{"compound": "intermetallic RhPdIn2", "space_group": "Fm-3m", "system": "(211) facet", "method": "r2SCAN", "surface energy [J/m2]": 1.15}
{"compound": "barium magnesium iodide (BaMgI4)", "space_group": "I41/a", "system": "(114) facet", "method": "r2SCAN+rVV10", "surface energy [J/m2]": 0.27}
{"compound": "lithium magnesium hafnium nitride (Li2MgHf2N4)", "space_group": "R-3m", "method": "HSE06", "calculated bandgap [eV]": 2.55}
{"compound": "Ge1 Ir1 O4", "space_group": "Cmmm", "method": "r2SCAN", "bulk modulus B0 [GPa]": 267}
{"compound": "BiZn2Ta3O12", "space_group": "P-421m", "method": "r2SCAN", "magnetic moment [μB per atom]": 0.00}
{"compound": "As1 Br3 Rb4", "space_group": "P21", "system": "(100) facet", "method": "r2SCAN+rVV10", "remark": "perhaps lowered by a distortion", "surface energy [J/m2]": 0.18}
{"compound": "CuCoAl2O6", "space_group": "R3", "system": "(11-20) surface", "method": "r2SCAN+U", "surface energy [J/m2]": 1.83}
{"compound": "Pt8AsTe7", "space_group": "R3m", "system": "(0001) surface", "method": "the study of adsorption in HSE06+D4 (starting from r2SCAN's structures)", "energy of adsorption of hydrogen from D4-corrected HSE06 [eV]": -0.08}
{"compound": "Zr2Sb2O7", "space_group": "C2/c", "method": "r2SCAN", "theoretical density [g/cm³]": 5.72, "energy above the lowest-energy combination of other phases [meV atom⁻¹]": 85, "crystal binding energy relative to isolated atoms [eV/atom]": 5.90}
{"compound": "K2 S3 Sc6 Se6", "space_group": "P2/m", "method": "r2SCAN", "shear modulus G [GPa]": 37, "tensile modulus [GPa]": 92}
{"compound": "Si5 Te2 Ti9", "space_group": "P21/c", "method": "r2SCAN", "bulk modulus B0 [GPa]": 125}
{"compound": "tantalum tungsten nitride (TaW3N6)", "space_group": "P63/mcm", "system": "(10-12) facet", "method": "r2SCAN", "surface energy [J/m2]": 2.24}
{"compound": "O5 Te2", "space_group": "P21", "method": "r2SCAN+rVV10", "magnetic moment [μB per atom]": 0.00}
{"compound": "intermetallic Sc2Rh3Al9", "space_group": "C2/c", "method": "r2SCAN", "root mean square Fermi velocity [10⁵ m/s]": 4.36, "plasma frequency along the a axis [eV]": 3.53, "ωp,b [eV]": 3.72, "intraband plasma frequency for c-axis polarisation [eV]": 2.57}
{"compound": "strontium ruthenium silicide (Sr2RuSi)", "space_group": "R3m", "method": "r2SCAN+rVV10", "magnetic moment [μB per atom]": 0.00}
{"compound": "intermetallic HfGaAl2", "space_group": "I4/mmm", "system": "(213) facet", "method": "r2SCAN", "work function Φ [eV]": 4.04}
{"compound": "As1 Cd3 Te2", "space_group": "Cmc21", "method": "r2SCAN+rVV10", "E_f [eV/atom]": -0.26}
{"compound": "erbium cobalt silicide (ErCo3Si2)", "space_group": "P63/mmc", "system": "(20-21) facet, spin-restricted", "method": "r2SCAN", "surface energy [J/m2]": 2.41}
{"compound": "intermetallic Ba2Pt2Al", "space_group": "Immm", "method": "r2SCAN", "shear modulus G [GPa]": 19, "tensile modulus [GPa]": 51}
{"compound": "calcium aluminum sulfide (CaAl2S4)", "space_group": "P-3m1", "method": "r2SCAN", "shear modulus G [GPa]": 18, "tensile modulus [GPa]": 46}
{"compound": "Br3 F5 Pt2", "space_group": "P-1", "method": "rev-vdW-DF2", "cell volume per atom [Å^3/atom]": 18.8}
{"compound": "Ag2 Hg1 Si1 Te4", "space_group": "I-4", "method": "r2SCAN+rVV10", "theoretical density [g/cm³]": 6.38, "energy above the lowest-energy combination of other phases [meV atom⁻¹]": 10, "crystal binding energy relative to isolated atoms [eV/atom]": 2.84}
{"compound": "PbHf4SnN3", "space_group": "R3m", "method": "r2SCAN", "E_f [eV/atom]": -1.26}
{"compound": "Al8 N1 Na7 O15 Sr1", "space_group": "P1", "method": "r2SCAN", "self-trapping energy of the hole polaron [eV]": 0.97, "depth of the hole polaron level [eV]": 2.00}
{"compound": "Cs4 F9 K1 O3 Sn1 W1", "space_group": "Pm", "method": "r2SCAN", "E_f [eV/atom]": -2.88}
{"compound": "B1 P1 Ti2", "space_group": "P63/mmc", "system": "(10-10) facet", "method": "r2SCAN", "work function Φ [eV]": 4.88}
{"compound": "potassium scandium boride (KSc8B12)", "space_group": "Pmma", "method": "PBEsol", "theoretical density [g/cm³]": 2.94, "energy above the lowest-energy combination of other phases [meV atom⁻¹]": 64, "electronic DOS g(EF) [per eV per atom]": 0.49}
{"compound": "Co3Ir4", "space_group": "P63/m", "method": "r2SCAN", "E_f [eV/atom]": 0.04}
{"compound": "ruthenium molybdenum telluride (RuMo2Te4)", "space_group": "P-1", "system": "neutral molybdenum vacancy (VMo), Mo-rich limit", "method": "r2SCAN+rVV10", "defect formation enthalpy ΔHf [eV]": 2.66}
{"compound": "In2 Mn2 N8 Sc3 Ti4", "space_group": "P-3m1", "system": "neutral manganese vacancy (VMn)", "method": "r2SCAN", "change in net magnetic moment per vacancy [μ_B]": 3.53}
{"compound": "Be4UN4", "space_group": "P4/nbm", "method": "r2SCAN", "theoretical density [g/cm³]": 6.78, "energy above the lowest-energy combination of other phases [meV atom⁻¹]": 124, "crystal binding energy relative to isolated atoms [eV/atom]": 5.62}
{"compound": "Sr16Bi8Sc6InRhO48", "space_group": "P-1", "system": "(001) surface", "method": "r2SCAN", "remark": "may be polar", "surface energy [J/m2]": 1.18}